La8NiIr5 in I-4
functional: DFT (r2SCAN)
ω$_{p}$: 2.59 eV
rms Fermi velocity ⟨v_F²⟩^(1/2): 3.87 ×10⁵ m/s
ρλ: 30.0 ×10⁻¹⁶ Ω m²
minimum plasma energy ħω_p: 2.50 eV
max. plasma freq.: 2.64 eV
ρ × λ (best axis): 29.1 ×10⁻¹⁶ Ω m²

LaNi$_{3}$CuAl in P-6m2, #187
functional: DFT (r2SCAN)
lanthanum 5d density of states at the Fermi energy per eV per lanthanum atom: 0.44
lanthanum 4f density of states at the Fermi energy per eV per lanthanum atom: 0.079
nickel 3d density of states at the Fermi energy per eV per nickel atom: 0.37
copper 3d density of states at the Fermi energy per eV per copper atom: 0.12
aluminum 3p density of states at the Fermi energy per eV per aluminum atom: 0.44

MnCoZn$_{2}$ in I4/mmm, #139
functional: DFT (r2SCAN)
C11: 248 GPa
C12: 13.0 GPa
C13: 97.6 GPa
C33: 156 GPa
C44: 110 GPa
C66: 24.9 GPa

FrRuS$_{2}$ in Immm, #71
functional: hybrid DFT (HSE06)
magnitude of the largest Ru magnetic moment within atomic spheres: 1.25 Bohr magnetons

KTb$_{2}$CuS$_{4}$ in Cmcm, #63
functional: hybrid DFT (HSE06)
remark: 4f levels left out
computed E$_{g}$ (direct): 2.04 eV

KGa in Pnma, #62
functional: DFT (r2SCAN)
interband part of Im ε(ω) at a photon energy of 0.5 eV: 15
interband part of Im ε(ω) at a photon energy of 0.75 eV: 4.8
interband part of Im ε(ω) at a photon energy of 1 eV: 2.3
interband part of Im ε(ω) at a photon energy of 1.25 eV: 2.4
interband part of Im ε(ω) at a photon energy of 1.5 eV: 3.1
interband part of Im ε(ω) at a photon energy of 2 eV: 10

CaZnAs in C2/m, #12
functional: DFT (r2SCAN)
effective mass of holes at an angle of 22° to [10−1]: 0.30 m_0
hole effective mass along b: 0.78 m_0
effective mass of holes at an angle of 2° to [101]: 2.4 m_0

V$_{7}$Sn in I4/mmm, #139
functional: DFT (r2SCAN)
formation enthalpy: -0.06 eV per atom

AgI$_{2}$ in P-1, #2
functional: r2SCAN+rVV10
density of states effective mass of holes: 1.0 m_0
valence-band effective DOS at 300 K: 2.6e+19 cm^-3
VB1–VB2 splitting: 0.12 eV

Zn$_{2}$TaN$_{3}$ in Cmc2$_{1}$, #36
functional: DFT (r2SCAN)
average Bader volume of Zn: 10.8 Å^3
average Bader volume of Ta: 11.7 Å^3
average Bader volume of N: 14.1 Å^3

ScMnGa$_{2}$ in Cmcm, #63
functional: DFT (r2SCAN)
interband part of Im ε(ω) at a photon energy of 3 eV: 13
interband part of Im ε(ω) at a photon energy of 5 eV: 10

YTi in Pbcm, #57
functional: DFT (r2SCAN)
remark: With all its spins parallel, the crystal lies 41 meV per spin above this order in r2SCAN, which is far less than in the model. So its spins don't follow the model, and none of these values can be relied on
average spin moment per Ti atom including induced moments: 0.74 Bohr magnetons

NbPdPt in Pmmm, #47
functional: DFT (r2SCAN)
reflectivity (450 nm): 54 %
reflectivity (550 nm): 53 %
reflectivity (633 nm): 55 %
reflectivity (650 nm): 56 %

Ta$_{6}$VW in I4/mmm, #139
functional: DFT (r2SCAN)
average Bader volume of Ta: 17.6 Å^3
average Bader volume of V: 12.3 Å^3
average Bader volume of W: 20.8 Å^3

Na$_{2}$HgGeBr$_{6}$ in R3, #146
functional: r2SCAN+rVV10
minimum mercury–bromine bond distance d$_{min}$: 2.56 angstrom
minimum germanium–bromine bond distance d$_{min}$: 2.57 angstrom
minimum sodium–bromine bond distance d$_{min}$: 2.89 angstrom

Rb$_{2}$AuF in Pnma, #62
functional: r2SCAN+rVV10
computed SOC-corrected minimum direct gap: 3.06 eV